Within DFT-PBEsol, tetragonal Sr₄Sb₂O (#107) (uniaxially strained by +2% along [001], zero transverse strain) (remark: doubtful) is found to have a static dielectric constant of 21.0.
hexagonal ZnAlB₄ (#191) was studied in MACE-MPA-0 (machine-learned potential) (remark: without LO-TO splitting), where its highest-frequency Γ mode without LO–TO splitting equals 710 cm⁻¹.
Within DFT (LDA), TiGaSb (P4/nmm) is found to have a computed energy gap of 0.00 eV.
Within DFT-r2SCAN, monoclinic Sr₂HfPtO₆ (#12) (biaxially strained by +3% in the (001) plane) is found to have a unit cell dimension a of 10.12 angstrom, a cell length b of 5.829 angstrom, a lattice parameter c of 5.663 angstrom, a mass per unit volume of 8.013 g/cm^3, a ⟨dNN⟩ of 2.134 angstrom and a shortest Pt–neighbor distance in the first coordination shell of 2.026 angstrom.